Computed values

Calculations on a Hf vacancy defect in ordered Hf₀.₅Zr₀.₅O₂ in No. 7 (net magnetization 1 μB (q = -3), 0 μB (q = -4)) with DD-r2SCAN (remark: one charge is never the lowest (negative U); such values missed their lab check) yield a relaxation energy (charge -3, from the geometry of charge -4) of 1.49 eV, a Huang Rhys factor (charge -3, from the geometry of charge -4) of 42, an effective phonon energy (charge -3, along the -3/-4 configuration coordinate) of 32 meV, a relaxation energy (charge -4, from the geometry of charge -3) of 1.75 eV, a Huang Rhys factor (charge -4, from the geometry of charge -3) of 47 and an effective phonon energy (charge -4, along the -3/-4 configuration coordinate) of 34 meV.

Calculations on P located at the Σ5 (001) twist grain boundary of fcc Rh (Rh substitutional site, 1.1 Å off the boundary plane, 1 solute/0.72 nm²) with r2SCAN meta-GGA (remark: this method missed its lab check) yield a segregation energy from a substitutional site in bulk Rh (negative if bound) of -1.25 eV.